zinc-blende boron phosphide, W on the B site (WB), charge 0, 1 unpaired e⁻, defect conc. 1E20/cm³ by r2SCAN + T-matrix and Boltzmann transport (remark: this method missed its lab check; leaves out scattering by the defect's spin or reorientation; rough, as its electronic state depends on the k-points; the force constants are rough; sensitive to a small gap between the defect's levels) => ⟨τ$_{ph}$-def⁻¹⟩ at 1.5 THz (mass difference only) 1.5 ns⁻¹, ⟨τ$_{ph}$-def⁻¹⟩ at 2 THz (mass difference only) 6.7 ns⁻¹, ⟨τ$_{ph}$-def⁻¹⟩ at 3 THz (mass difference only) 150 ns⁻¹, ⟨τ$_{ph}$-def⁻¹⟩ at 4 THz (mass difference only) 660 ns⁻¹, ⟨τ$_{ph}$-def⁻¹⟩ at 6 THz (mass difference only) 78 ns⁻¹, ⟨τ$_{ph}$-def⁻¹⟩ at 8 THz (mass difference only) 69 ns⁻¹
germanium-doped α-Ga$_2$O$_3$ (R-3c), 6.25% Ga-site substitution, 2.6×10²¹ cm⁻³, periodic neutral impurities, r2SCAN lattice of the undoped host, spin-orbit coupling neglected by r2SCAN (remark: the same calculation in HSE06 missed its lab check) => E$_F$ − E$_V$ 5.061 eV, electron Drude effective mass 0.541 mₑ, unscreened plasma frequency 2.57 eV
amorphous SiO2 with 4.1 F per nm², surface O atom (bonded to 2 Si, and to Hf of the adsorbate; 0.5 Å below the adsorbate-free surface's top heavy atom) beside intact adsorbed Hf(NEtMe)4, coverage 0.69 per nm² by r2SCAN on r2SCAN+rVV10 geometries (remark: one small patch, and a learned potential made the glass; the surface is metastable, as it has a lower form) => atoms-in-molecules (AIM) charge on O in the ground state -1.59 e, Bader charge of O with the core hole (hole charge included) -0.93 e
Si(100)-(2×1), with one F on each dimer atom, one impact of a neutral 5 eV H atom, incident along the normal, aimed at a point 0.1 Å from the highest Si atom, on a line that passes 0.59 Å from F 1.5 Å above the top and 0.10 Å from Si at the top, slab at 0 K, at the moment of the greatest force on the projectile by RPBE on r2SCAN geometries (remark: not checked against measurements; one trajectory, not a mean) => potential energy V (zero for the slab at rest with the projectile far away) 3.26 eV